{"compound": "SiO₂ on the basal planes of 4H-SiC", "system": "Si atom (bonded to 4 C at 1.74 to 1.90 Å; 2.8 Å from the defect's centre; 3.7 Å into the 4H-SiC from the interface at the Si face (0001) of 4H-SiC) at a Si vacancy (charge +1; spin moment 1 μB; 5.8 Å into the 4H-SiC from the interface at the Si face (0001) of 4H-SiC) in a stack", "method": "PBEsol ΔSCF on HSE06 geometries", "remark": "atoms' shifts narrowly missed their lab check; one small model of the interface; atoms move off their sites; the frozen core made Si's shifts 12% too large in test molecules", "initial-state part of the Si 2p shift (relative to the mean line inside the 4H-SiC without the defect) [eV]": -0.25, "final-state (screening) part of the Si 2p shift (relative to the mean line inside the 4H-SiC without the defect) [eV]": -0.04}
{"compound": "SiO₂/Si₃N₄", "system": "Si atom (bonded to 2 O at 1.64 to 1.65 Å, 1 N at 1.70 Å and 1 Si at 2.38 Å; 1.5 Å from the defect's centre; 0.4 Å into the amorphous SiO2 from the interface) at an O vacancy (charge -1; spin moment 1 μB; 0.4 Å into the amorphous SiO2 from the interface) in a stack", "method": "PBEsol ΔSCF on HSE06 geometries", "remark": "atoms' shifts narrowly missed their lab check; one small model of the interface; the carrier is trapped on other atoms nearby; the frozen core made Si's shifts 12% too large in test molecules", "initial-state part of the Si 2p shift (relative to the same atom without the defect) [eV]": -0.82, "final-state (screening) part of the Si 2p shift (relative to the same atom without the defect) [eV]": -0.57}
{"compound": "Si4O5N2 on Si(001)", "system": "Si atom (bonded to 3 O at 1.59 to 1.84 Å and 1 N at 1.67 Å; 2.8 Å from the defect's centre; 2.2 Å into the amorphous Si4O5N2 from the interface) at an O vacancy (charge +1; spin moment 1 μB; 4.7 Å into the amorphous Si4O5N2 from the interface) in a stack", "method": "PBEsol ΔSCF on HSE06 geometries", "remark": "atoms' shifts narrowly missed their lab check; one small model of the interface; atoms move off their sites; a bond of the stack has broken; the frozen core made Si's shifts 12% too large in test molecules", "initial-state part of the Si 2p shift (relative to the same atom without the defect) [eV]": 0.93, "final-state (screening) part of the Si 2p shift (relative to the same atom without the defect) [eV]": -0.18}